AgCuI2 in I-42d, (112) surface
functional: r2SCAN+rVV10
surface energy: 0.24 J/m2

B20-type MnGe (110)
functional: r2SCAN meta-GGA
surface energy: 0.87 J/m2

Co₂IrAl₄ in P4/mmm, tetragonal
functional: r2SCAN meta-GGA
volume: 13.4 Å³/atom

FeRu in Pm-3m, cubic, no spin
functional: r2SCAN meta-GGA
density: 10.83 g/cm³
cohesive energy: 4.67 eV/atom
states at Fermi level: 2.89 per eV per atom

CuAu₃Te₄ in P-43m, cubic
functional: r2SCAN+rVV10
volume: 28.0 Å³/atom

Mn2GaSi in P4mm
functional: r2SCAN meta-GGA
density: 6.24 g/cm³
energy above competing phases: 109 meV/atom
cohesive energy: 3.69 eV/atom
states at Fermi level: 0.37 per eV per atom

V₂SiO₄ in Fddd, orthorhombic
functional: r2SCAN meta-GGA
largest atomic moment: 2.13 μB
magnetisation: 0.00 T
lead of parallel spins over the best other order: -148 meV per magnetic atom

Co2TiSi in Pnma
functional: r2SCAN meta-GGA
computed band gap: 0.00 eV

Sr₂Gd₂O₅ in P-3m1, trigonal
functional: r2SCAN meta-GGA
magnetic moment: 0.00 μB/atom

BaCo₂RuO₅ in P1, triclinic
functional: r2SCAN+U
formation energy: -1.69 eV/atom

(ClO₂F)₂·HF in P1, triclinic
functional: diffusion Monte Carlo on cohesion (with LDA's fixed nodes)
cohesive energy by diffusion Monte Carlo: 2.24 eV per atom

La3BiS3 in R3c
functional: HSE06 with spin-orbit coupling
computed band gap: 0.64 eV